Compound	Space group	Functional	Result
K2MnO3	No. 15	r2SCAN+U	largest atom-resolved magnetic moment 2.63 μB; saturation magnetic polarisation Js 0.00 T; energy of the lowest non-ferromagnetic order relative to the ferromagnetic state -62.6 meV per magnetic atom
EuYB2O6	No. 225	r²SCAN	largest atom-resolved magnetic moment 6.03 μB; saturation magnetic polarisation Js 0.83 T; modulus of the electron spin polarization P(EF) 100 %; energy of the lowest non-ferromagnetic order relative to the ferromagnetic state 19 meV per magnetic atom
La2YbO4I	No. 123	r²SCAN	largest atom-resolved magnetic moment 0.87 μB; saturation magnetic polarisation Js 0.00 T; energy of the lowest non-ferromagnetic order relative to the ferromagnetic state -5 meV per magnetic atom
Eu2O2Br	I4/mmm	GGA-PBE	largest atom-resolved magnetic moment 6.27 μB; saturation magnetic polarisation Js 1.39 T; modulus of the electron spin polarization P(EF) 100 %; energy of the lowest non-ferromagnetic order relative to the ferromagnetic state 1 meV per magnetic atom